First-principles data

- the 180° domain wall on (010) in polar orthorhombic (Pca21) ZrO2, with the tetragonal pattern kept and the polar layers in register, strained across the polar axis by -1.5% along a and 0% along b: r2SCAN+rVV10 mean bond distance around Zr atoms in the domain interior 2.153 Å, mean bond distance around Zr atoms at the domain wall 2.228 Å, mean zirconium bond length at the transition state of the moving domain wall 2.230 Å
- brookite TiO2 with 2 Zr for Ti in 8 formula units, one quasi-random cell, stress-free, space group Pc: r2SCAN+rVV10 (remark: not checked against measurements; the brookite cell's phonons weren't tested) ⟨Zr–X⟩ bond length 2.076 Å, effective number of nearest neighbors around Zr 5.9, ⟨Ti–X⟩ bond length 1.944 Å, effective number of nearest neighbors around Ti 5.6
- 180-degree domain wall lying in (010) in ferroelectric Pca21 Hf0.625Zr0.375O2, tetragonal order parameter reversed, polar layers in phase, local symmetry Pbca, one randomly generated arrangement with 168 sites: r2SCAN+rVV10 mean bond distance around Zr atoms in the domain interior 2.158 Å, mean bond distance around Hf atoms in the domain interior 2.145 Å, mean bond distance around Zr atoms at the domain wall 2.156 Å, mean bond distance around Hf atoms at the domain wall 2.143 Å
- brookite TiO2 with 6 Ti replaced by Zr in a cell of 8 formula units, one quasi-random cell, stress-free, space group Pc: r2SCAN+rVV10 (remark: not checked against measurements; the brookite cell is probably only metastable; the brookite cell's phonons weren't tested) ⟨Zr–X⟩ bond length 2.089 Å, effective number of nearest neighbors around Zr 5.9, ⟨Ti–X⟩ bond length 1.963 Å, effective number of nearest neighbors around Ti 5.7
- anatase TiO2:Zr (4 Zr_Ti per 8 f.u.), one special quasirandom structure, stress-free, space group P21: r2SCAN+rVV10 (remark: not checked against measurements) ⟨Zr–X⟩ bond length 2.073 Å, shortest Zr bond length 2.020 Å, effective number of nearest neighbors around Zr 5.9, maximum deviation of zirconium from its ideal crystallographic position 0.14 Å, ⟨Ti–X⟩ bond length 1.960 Å, shortest Ti bond length 1.888 Å
- anatase TiO2:Zr (3 Zr_Ti per 8 f.u.), one special quasirandom structure, stress-free, space group P2: r2SCAN+rVV10 (remark: not checked against measurements) ⟨Zr–X⟩ bond length 2.072 Å, shortest Zr bond length 2.041 Å, effective number of nearest neighbors around Zr 6, maximum deviation of zirconium from its ideal crystallographic position 0.08 Å, ⟨Ti–X⟩ bond length 1.956 Å, shortest Ti bond length 1.906 Å